Fm-3m BaO (100) on Immm CsO (011) by r2SCAN+rVV10 => interface separation energy 0.307 J/m², d_min (film–substrate) 3.14 Å, interfacial dipole shift 0.565 eV